With PBE, we obtain for Zn2InGaAl2O8 (Pm) an average electron effective mass of 0.25 m_0. With r2SCAN, we obtain for Ta2S5 (Pbam) an average electron effective mass of 0.46 m_0. With PBE, we obtain for hafnium orthosilicate (Ima2) (uniaxial strain ε = +1% along [100]) an average electron effective mass of 0.77 m_0. Calculations on ordered Hf0.75Zr0.25O2 (Amm2) (uniaxial strain ε = -2.4% along [010]) with PBEsol yield an average electron effective mass of 0.88 m_0. Calculations on ScAl5N6 (C2/m) (uniaxial strain ε = +1% along [010]) with PBEsol yield an average electron effective mass of 0.47 m_0. With PBEsol, we obtain for cadmium metastannate (R32) ((11-20) in-plane biaxial strain of -0.8%) an average electron effective mass of 0.15 m_0. With GLLB-SC, we obtain for ordered Ge0.5Si0.5P (P3m1) (pressurized to 2 GPa) (remark: doubtful) an average electron effective mass of 0.37 m_0. Calculations on Pb2SnTiO6 (P4/mmm) with r2SCAN (remark: doubtful) yield an average electron effective mass of 0.77 m_0.